{"compound": "non-polar orthorhombic (Pbcn) Hf0.5Zr0.5O2 with Ce on 6.25% of the cation sites", "system": "clamped to the polar phase's (001) plane at 0% biaxial strain, in its own lowest orientation, one quasi-random Hf15Zr15Ce2O64 cell", "method": "r2SCAN+rVV10", "effective coordination number of Ce": 5.9, "mean bond length of Ce [Å]": 2.246, "effective coordination number of Hf": 5.9, "mean bond length of Hf [Å]": 2.094, "effective coordination number of Zr": 5.8, "mean bond length of Zr [Å]": 2.106}